Ta6CN2 (space group P312) was studied in HSE12, where its bulk modulus equals 310 GPa.
Within LDA+U, Mg3Zn2S2SeTe2 (space group Cm) is found to have a mean electron effective mass of 0.16 m_e.
YScCTe (space group P63mc) was studied in LDA, where its volume equals 19 Å³/atom.
Within HISS+SOC, Sr4HfPbO8 (space group P2/m) is found to have a theoretical smallest direct gap of 4.347 eV.
Within r²SCAN, TiSn2Se6 (space group C2/m) (remark: doubtful: the gap is so narrow that the bands may be crossed or inverted) is found to have a theoretical smallest direct gap of 0.460 eV.
Within GGA-PBEsol, Cd4MnSe2Te3 (space group Imm2) (remark: not the ground state) is found to have a formation energy of -0.3 eV/atom.
Within TASK, CsGaC2S6 (space group R-3) (remark: doubtful) is found to have a mean electron effective mass of 0.68 m_e.
CaYZn4 (space group F-43m) was studied in GGA-PBEsol, where its Drude plasma energy (mean over directions) equals 4.578 eV, its resistivity times mean free path, ρλ (mean over directions) equals 14.09 10⁻¹⁶ Ω m², its Poisson's ratio (Hill average) equals 0.245, its longitudinal speed of sound in a polycrystal equals 4.561 km/s, its transverse speed of sound in a polycrystal equals 2.649 km/s and its elastic Debye temperature equals 330.4 K.